r2SCAN run on monoclinic Au2Ag3Pd5Sn2 [Cm, no. 8] (remark: doubtful: it includes the strain energy of another functional's geometry) finished: excess enthalpy over a mechanical mixture of Amm2 AuAg4Sn and Amm2 AuPd4Sn = -15.75 meV/atom